DFT results

Q: What does DFT (PBEsol) give for a 6-atom Ru cluster on α-cristobalite SiO2(101) with 4.9 NH2 per nm² (lowest form found, unreacted with the surface) (remark: the same calculation in r2SCAN+rVV10 missed its lab check; may include a change of the surface itself; the surface is metastable, as it has a lower form)?
A: The energy per metal atom referenced to the bulk phase of the metal is 3.01 eV, the average energy per atom needed to remove all atoms of the cluster from the surface to vacuum as free atoms is 4.76 eV and the fragmentation energy into adsorbed clusters of 4 and 2 atoms is 4.87 eV.

Q: What does DFT (PBEsol) give for a 2-atom Ir nanocluster on the Si(100)-(2×1) surface whose dimer atoms are each terminated by one Cl (energetically lowest form found, including reactive binding to the surface) (remark: the same calculation in r2SCAN+rVV10 missed its lab check; may include a change of the surface itself; an atom lies within the surface; it reacts with the surface, and a lower structure may well be missing)?
A: The energy per metal atom referenced to the bulk phase of the metal is 1.30 eV and the average energy per atom needed to remove all atoms of the cluster from the surface to vacuum as free atoms is 7.08 eV.